Simulation summary

According to WC, YInBi2 (space group P4/mmm) has a D(E) averaged from about 0.2 eV below to about 0.2 eV above EF of 0.546 states/eV per atom and a mean Fermi velocity ⟨vF⟩ of 6.729 10⁵ m/s.
According to r2SCAN, the (010) Ta₂NbW₃ surface (space group Cmmm) (20.4 Å film) has an E_surf of 2.98 J/m².
According to rVV10, a two-dimensional structure of In₈TeS₂Se₅ (space group Pm) (1 layer) (remark: doubtful) has an E_vac − E_CBM of 4.68 eV.
According to PET-OMAD-S (machine-learned potential), Sr₂Pt₂GaAl (space group Ibam) has a lowest zone-centre optic mode frequency (negative when imaginary) of 50.51 cm^-1.
According to v2-sregTM, Sc₃ZnAl₃Ge₂ (space group P-62m) has a computed energy band gap of 0.00 eV.
At the PBEsol level, the neutral V_In defect in ScIn₂AlN₄ (space group R-3m) (32-atom cell) (remark: doubtful: the moment doesn't fit the electron count, so bands are partly filled on this k-mesh) shows a net spin magnetisation per cell of 1.68 μB and a maximum spin magnetic moment on a single atom of 0.157 μB.
At the HISS level, the (001) Ca₂Ni surface (space group Cmcm) (9.9 Å film) (remark: doubtful: it includes the strain energy of another functional's geometry) shows an E_surf of 0.60 J/m².
At the r2SCAN level, the neutral V_Pd defect in La₅Pd₂Au (space group I4/mcm) (32-atom cell, from the pure elements) shows an energy of formation of 2.22 eV.
At the r2SCAN+D3(BJ) level, the neutral Te_Se defect (site 2 of 2) in a sheet of ReSeTe (36-atom cell) (remark: doubtful) shows an E_vac − E_VBM of 5.04 eV.
According to HSE06+D3(BJ), YTa₇Se₄ (space group Amm2) (middle pair) (remark: doubtful: it includes the strain energy of another functional's geometry) has a pair interaction energy E_int (negative values indicate attraction) of 0.194 eV.
According to PBEsol+DMFT, the neutral V_Mn defect (11-fold site) in Mn₇P₄ (space group P-6m2) (33-atom cell) has a long-time d-shell moment in the paramagnet (maximum over sites) of 3.508 μB and a largest instantaneous d-shell moment m_inst of 3.669 μB.
At the PET-OMat-S (machine-learned potential) level, the neutral V_Si defect (site 3 of 10) in GeSi₁₃C₂ (space group Cm) (32-atom cell, from the pure elements) shows an energy of formation of 1.52 eV.